Simulation summary

Q: What does GAM give for a Co-for-Cu substitution in PdCu₂In in P4/mmm (1 in every 16 substituted)?
A: The substitution energy is 0.67 eV.

Task: estimate the GGA-PBEsol result for Cr substituting for In in InGaZnO4 in R3m (1 in 4).
Answer: substitution energy -0.36 eV

Q: What does GGA-PBEsol give for a Fe-for-Mn substitution in WMn₂ in Fd3̄m (1 in every 16 substituted)?
A: The substitution energy is 0.02 eV.

Q: What does r2SCAN meta-GGA give for a B-for-N substitution in Hf₄MoC₃N₂ in R3̄m (1 in every 6 substituted) (remark: doubtful)?
A: The substitution energy is 2.68 eV.

Task: estimate the r2SCAN meta-GGA result for a La-for-W substitution in WAl₁₂ in Im3̄ (1 in every 4 substituted).
Answer: substitution energy 4.09 eV

Task: estimate the GGA-PBEsol result for an As-for-P substitution (next to 4 Al) in GaAl₅N₄P₂ in P3m1 (1 in every 8 substituted).
Answer: substitution energy 0.80 eV

Task: estimate the r2SCAN meta-GGA result for a Co-for-vanadium substitution in B2 VRu (1 in every 16 substituted) (remark: doubtful: the cells may be in different spin or electronic states, so their differences needn't come from the stated change).
Answer: substitution energy -0.25 eV

Task: estimate the SOGGA11 result for a Cl-for-O substitution (2-fold site) in Ba₃CaGe₂O₈ in P3̄m1 (1 in every 16 substituted).
Answer: substitution energy 2.43 eV

Task: estimate the GGA-PBEsol result for a Ca-for-La substitution in MgLaIr₂Ge₂ in P3̄m1 (1 in every 6 substituted).
Answer: substitution energy 0.82 eV

Q: What does SCAN+rVV10 give for a Sn-for-Pb substitution in AgPb₂ClBr₄ in C2/m (1 in every 6 substituted) (remark: doubtful: it includes the strain energy of another functional's geometry)?
A: The substitution energy is 0.61 eV.

Task: estimate the r²SCAN+rVV10+SOC result for Au substituting for Ge in hexagonal-diamond Ge in P63/mmc (1 in 48) (remark: doubtful: it includes the strain energy of another functional's geometry).
Answer: substitution energy 1.21 eV

Q: What does GGA-PBEsol give for S substituting for Br (4-fold site) in Cs2Li3Br5 in C2/m (1 in 15)?
A: The substitution energy is 2.79 eV.

Task: estimate the r2SCAN meta-GGA result for As substituting for Si in MgLaPdSi2 in I-4m2 (1 in 10).
Answer: substitution energy -0.72 eV

Task: estimate the MACE-MPA-0 (machine-learned potential) result for an O-for-S substitution in La₃Se₂S in P3̄m1 (1 in every 4 substituted).
Answer: substitution energy -0.67 eV

Task: estimate the rev-vdW-DF2 result for a Sb-for-Se substitution (next to 3 Zr) in Hf₂ZrSe₂Te₄ in P3m1 (1 in every 8 substituted) (remark: doubtful: it includes the strain energy of another functional's geometry).
Answer: substitution energy 2.05 eV

Q: What does MACE-MPA-0 (machine-learned potential) give for a Ni-for-Co substitution in Ti₂Rh₂CoCuAl₂ in P4̄m2 (1 in every 4 substituted)?
A: The substitution energy is 0.02 eV.

Task: estimate the GGA-PBEsol result for I substituting for Br in vacancy-ordered double perovskite Cs2TeBr6 in Fm-3m (1 in 24).
Answer: substitution energy 0.38 eV

Q: What does GGA-PBEsol give for a Cu-for-Pt substitution (12-fold site) in Ti₅Pt₃ in P4̄m2 (1 in every 12 substituted)?
A: The substitution energy is 2.05 eV.

Q: What does AM05 give for Cr substituting for V in VZn7 in Fm-3m (1 in 4) (remark: doubtful: it includes the strain energy of another functional's geometry)?
A: The substitution energy is 0.60 eV.

Q: What does HSE06 hybrid DFT give for an In-for-Hg substitution (site 1 of 2) in CdHg₃Te₄ in Amm2 (1 in every 12 substituted) (remark: doubtful: it includes the strain energy of another functional's geometry)?
A: The substitution energy is 0.16 eV.

Q: What does PET-MAD-S 1.6 (machine-learned potential) give for a Zn-for-Tl substitution in ThTl₂Au₂Te₄ in C2/m (1 in every 8 substituted)?
A: The substitution energy is 1.14 eV.

Task: estimate the SevenNet-0 (machine-learned potential) result for a F-for-O substitution (site 2 of 6) in NbTi₃O₈ in Pmm2 (1 in every 16 substituted).
Answer: substitution energy 0.35 eV

Task: estimate the vdW-DF3-opt1 result for a Ba-for-Ca substitution in Ca₄Bi₆O₁₃ in Pm (1 in every 8 substituted).
Answer: substitution energy 1.01 eV

Q: What does OFR2 give for an O-for-S substitution in Li₆S₂Se in C2/m (1 in every 8 substituted) (remark: doubtful: it includes the strain energy of another functional's geometry)?
A: The substitution energy is -0.07 eV.